When C incorporated on the O sublattice in monoclinic hafnium oxide is calculated with HSE06 hybrid DFT (remark: shallow levels aren't counted), the lowest stable charge is -2 e.